DFT (PBEsol) gives randomly placed Pt vacancies in PtSi [Pnma] (12.0 per 100 lattice sites, or 24% of the Pt sites) (remark: the perfect host distorts too; a cell changed shape, which a film might not allow) a typical nearest-neighbor distance d(Pt–Pt) of 2.82 angstrom, a typical separation of Pt from its nearest Si neighbour of 2.39 angstrom and a typical nearest-neighbor distance d(Si–Si) of 2.65 angstrom.
DFT (PBEsol) gives randomly placed Pt vacancies in Pt2Al3 [P-3m1] (6.0 per 100 lattice sites, or 15% of the Pt sites) a typical nearest-neighbor distance d(Pt–Pt) of 2.93 angstrom, a typical separation of Pt from its nearest Al neighbour of 2.49 angstrom and a typical nearest-neighbor distance d(Al–Al) of 2.84 angstrom.